Computed values

| formula | case | functional | remark | harmonic band position averaged over modes with intensities as weights [cm-1] |
|---|---|---|---|---|
| amorphous SiO2 slab bearing 4.1 OH per square nanometer of surface | band of the Si-O stretch of OH bonded to Si (mixed with the motion of the slab's own bonds; the lower in wavenumber of 2 such; 2 modes per cell) at the reacting site before the step O-H* + O-HfBr3* → (O)2HfBr2* + HBr (earlier: HfBr4 binds at O-H and loses Br as HBr), 1.5 nm² supercell | GGA-PBEsol | such values missed their lab check in r2SCAN+rVV10; one small patch, and a learned potential made the glass | 959 |